Calculated properties

| Crystal | Space group | System | Method | Remark | Result |
|---|---|---|---|---|---|
| scandium indium nitride (Sc₂In₃N₅) | Imm2 | - | vdW-DF-cx | - | hole conductivity effective mass (directional harmonic mean) 0.697 m_0 |
| rubidium aluminum gallium oxide (Rb₃AlGa₂O₆) | C2/m | - | HSE | doubtful | hole conductivity effective mass (directional harmonic mean) 1.411 m_0 |
| Sr₂CaSnTeSe₃ | Pm | - | r²SCAN | - | hole conductivity effective mass (directional harmonic mean) 0.650 m_0; highest Γ-point phonon frequency of the simulation cell 206.5 cm^-1; mixing energy relative to Sr₂CaSnTe₄ and Sr₂CaSnSe₄ in the P2/m structure 20.63 meV/atom |
| SbN₂F₅ | Immm | - | HSE06+D3(BJ) | doubtful | hole conductivity effective mass (directional harmonic mean) 5.835 m_0 |
| PbCd₃TeSSe₂ | Cm | - | HLE17 | - | hole conductivity effective mass (directional harmonic mean) 1.008 m_0 |
| Cd₃In₃P₃SeS₂ | Cm | - | r²SCAN | - | hole conductivity effective mass (directional harmonic mean) 0.202 m_0; highest Γ-point phonon frequency of the simulation cell 347.1 cm^-1; mixing energy relative to CdInPS and CdInPSe in the R3m structure -0.076 meV/atom |
| Mg₃BN₃ | P4/mmm | - | rSCAN | doubtful | hole conductivity effective mass (directional harmonic mean) 0.819 m_0 |
| CsRbLi2HfSe4 | P2 | - | r²SCAN | - | hole conductivity effective mass (directional harmonic mean) 1.053 m_0; highest Γ-point phonon frequency of the simulation cell 395.4 cm^-1; mixing energy relative to Cs₂Li₂HfSe₄ and Rb₂Li₂HfSe₄ in the C222 structure 1.619 meV/atom |
| Zn₂HgSTe₂ | Imm2 | - | TASK | - | hole conductivity effective mass (directional harmonic mean) 0.263 m_0 |
| Sn₂CN₄ | Aea2 | - | r²SCAN+D3(BJ) | doubtful | hole conductivity effective mass (directional harmonic mean) 2.740 m_0 |
| YTiNO₂ | I2₁2₁2₁ | - | mBEEF | - | hole conductivity effective mass (directional harmonic mean) 0.883 m_0 |
| indium gallium nitride (In₂Ga₃N₅) | Imm2 | - | rev-vdW-DF2 | - | hole conductivity effective mass (directional harmonic mean) 0.922 m_0 |
| B2Sc3N5 | R3m | - | optPBE-vdW | - | hole conductivity effective mass (directional harmonic mean) 6.439 m_0 |
| Ba₄PoTe₃ | Pm3̄m | - | HSE | - | hole conductivity effective mass (directional harmonic mean) 0.373 m_0; G_VRH 17.17 GPa; E_VRH 43.10 GPa; highest Γ-point phonon frequency of the simulation cell 95.71 cm^-1; mixing energy relative to BaPo and BaTe in the Fm3̄m structure 3.015 meV/atom; Hill-averaged Poisson ratio 0.256 |
| InAl2P2Sb | I-4m2 | - | GGA-PBEsol | - | hole conductivity effective mass (directional harmonic mean) 0.207 m_0; G_VRH 34.75 GPa; E_VRH 88.92 GPa; c11 121.7 GPa; c12 28.95 GPa |
| InGa₅P₄As₂ | P1 | - | r²SCAN | - | hole conductivity effective mass (directional harmonic mean) 0.187 m_0 |
| LiCa₂NTe | P4/mmm | - | HLE17 | - | hole conductivity effective mass (directional harmonic mean) 0.516 m_0 |
| magnesium copper indium telluride (MgCuInTe₃) | Cm | - | r²SCAN | doubtful | hole conductivity effective mass (directional harmonic mean) 0.303 m_0 |
| IrSF | P3m1 | - | vdW-DF-C09 | - | hole conductivity effective mass (directional harmonic mean) 0.648 m_0; G_VRH 43.68 GPa; E_VRH 111.3 GPa; c11 234.2 GPa; c12 79.18 GPa |
| Po₃Se₄S₂ | P1 | - | r²SCAN+D3(BJ) | - | hole conductivity effective mass (directional harmonic mean) 0.238 m_0; highest Γ-point phonon frequency of the simulation cell 321.6 cm^-1; mixing energy relative to PoSe₂ and PoS₂ in the C2/m structure 7.277 meV/atom |
| cesium aluminum telluride (CsAlTe₂) | I4/mcm | - | SG4 | - | hole conductivity effective mass (directional harmonic mean) 0.505 m_0; G_VRH 10.28 GPa; E_VRH 25.81 GPa; c11 29.21 GPa; c12 10.16 GPa |
| Mg2SeTe | P4/mmm | - | r²SCAN | - | hole conductivity effective mass (directional harmonic mean) 0.383 m_0 |
| calcium lanthanum iron oxide (Ca₂LaFeO₆) | Fm3̄m | - | r²SCAN | not the ground state; doubtful | hole conductivity effective mass (directional harmonic mean) 1.880 m_0 |
| francium lutetium silver iodide (Fr₂LuAgI₆) | Fm3̄m | - | GGA-PBEsol | - | hole conductivity effective mass (directional harmonic mean) 0.477 m_0; G_VRH 8.79 GPa; E_VRH 23.37 GPa; c11 35.27 GPa; c12 16.59 GPa; c44 8.44 GPa |
| Ba₂Ga₄Se₃STe₄ | Pm | - | GGA-PBEsol | - | hole conductivity effective mass (directional harmonic mean) 0.576 m_0; G_VRH 15.78 GPa; E_VRH 39.73 GPa; highest Γ-point phonon frequency of the simulation cell 326.6 cm^-1; mixing energy relative to BaGa₂Se₂Te₂ and BaGa₂S₂Te₂ in the Cccm structure -0.204 meV/atom; Hill-averaged Poisson ratio 0.259 |
| scandium lanthanum oxide (ScLaO₃) | C2/c | - | GGA-PBEsol | - | hole conductivity effective mass (directional harmonic mean) 0.861 m_0; G_VRH 77.92 GPa; E_VRH 200.4 GPa; highest Γ-point phonon frequency of the simulation cell 682.9 cm^-1; Hill-averaged Poisson ratio 0.286; longitudinal wave velocity of the polycrystalline aggregate 6.644 km s⁻¹ |
| potassium lanthanum selenide (KLaSe₂) | R3̄m | same cell size and shape as RbLaSe₂ | GGA-PBEsol | - | hole conductivity effective mass (directional harmonic mean) 0.626 m_0 |
| silver magnesium gallium oxide (AgMg₂GaO₄) | I4̄2m | - | GGA-PBEsol | - | hole conductivity effective mass (directional harmonic mean) 2.247 m_0; G_VRH 34.52 GPa; E_VRH 94.45 GPa; c11 156.2 GPa; c12 110.9 GPa |
| strontium palladium oxide (SrPdO₃) | P6₃mc | - | MS1 | - | hole conductivity effective mass (directional harmonic mean) 2.509 m_0 |
| potassium calcium zinc fluoride (K₂CaZnF₆) | Fm3̄m | - | r²SCAN | doubtful | hole conductivity effective mass (directional harmonic mean) 2.099 m_0 |
| Cd2Zn2TeS3 | Cm | - | r²SCAN | doubtful | hole conductivity effective mass (directional harmonic mean) 0.488 m_0 |
| Ba₄Zn₂Sb₃P | Cm | - | GGA-PBEsol | - | hole conductivity effective mass (directional harmonic mean) 0.387 m_0; G_VRH 18.17 GPa; E_VRH 46.84 GPa; Hill-averaged Poisson ratio 0.289; longitudinal wave velocity of the polycrystalline aggregate 3.353 km s⁻¹ |